Simulation summary

Crystal  Space group  Method  Bulk modulus [GPa]  lab value
Mg2GeSiN4  Pc  MACE-MPA-0 (machine-learned potential)  156  -
CrMo3N4  C2/m  PET-OMat-S (machine-learned potential)  302  -
Ti2HfN3  Immm  SevenNet-0 (machine-learned potential)  280  -
MoWO6  P21/m  PET-MAD-S 1.6 (machine-learned potential)  114  -
MoTi2N3  P-3m1  MACE-MPA-0 (machine-learned potential)  254  -
CuPt-ordered AlGaAs2  -  SevenNet-0 (machine-learned potential)  63  -
Au  Fm-3m  DFT (LDA)  191  bulk modulus = 171 GPa (fcc, 298 K, from elastic constants)
KLaHf2O6  Fm-3m  MACE-MPA-0 (machine-learned potential)  166  -
Pd2LiSi  Fm-3m  PET-OMAD-S (machine-learned potential)  153  -
GeS (germanium(II) sulfide)  R3m  DFT (LDA)  57  GeS (alpha-SnS type, Pnma): bulk modulus = 40.7 GPa
simple cubic elemental bismuth  -  PET-OMAD-S (machine-learned potential)  46  Bi (R-3m): bulk modulus = 31.5 GPa (298 K, isothermal)
NiWP2  P-3m1  PET-OMat-S (machine-learned potential)  185  -